[r²SCAN+U and HSE06] Mg2FeO4 [Cmmm]: high-frequency relative permittivity = 4.33, ionic part of the relative permittivity = 4.61, refractive index (RI) = 2.08, linear birefringence = 0.663, reflectance R (hν < Eg) = 0.123, electronic part of the polarisability (αel) = 8.95 Å³ per formula unit